hexagonal CsCu$_{3}$S$_{3}$ (space group P$\bar{6}$2m, No. 189)
functional: r2SCAN+rVV10
density: 3.20 g/cm³
energy above competing phases: 181 meV/atom
cohesive energy: 3.64 eV/atom
states at Fermi level: 0.48 per eV per atom